Calculated properties

r2SCAN+rVV10 gives the etch step (*Si)2(*SiCl)Si• + Cl2(g) → (*Si)2(*SiCl)SiCl + Cl(g) (the dangling bond taking Cl from Cl2) on (2×1)-reconstructed Si(100) surface with each dimer atom capped by a single Cl (1.18 nm² slab model) (remark: its k-points omit Γ, so the gap may be too wide) an E_LUMO − E_vac of the slab (after the step, any gaseous product desorbed) of -4.71 eV.
r2SCAN+rVV10 gives the etch step (*Ge)2(*GeH)Ge(OH) + HF(g) → (*Ge)2(*GeH)GeF + H2O(g) (HF replacing OH) on Ge(100)-(2×1), with one OH and one H on each dimer, and every OH on the same side of the row (at the Ge that starts bonded to O at 1.80, Ge at 2.44, Ge at 2.45 and Ge at 2.52 Å, whose 1.80 Å bond breaks, 1.28 nm² cell) (remark: its k-points omit Γ, so the gap may be too wide) an E_LUMO − E_vac of the slab (after the step, any gaseous product desorbed) of -3.95 eV.